{"formula": "beta-Ga2O3", "sg": "C2/m", "case": "complex formed by an O vacancy defect and a C substitutional on O, on the O site with 4 Ga neighbours at a mean 2.01 Å and the O site with 3 Ga neighbours at a mean 1.87 Å, net spin 1 μB at charge -1 and 0 μB at charge -2, in a metastable form at charge -1", "xc": "r²SCAN", "remark": "one charge is never the lowest (negative U); such energies were too low in their lab check", "vertical defect-to-conduction-band transition energy, initial charge -2 [eV]": 1.65}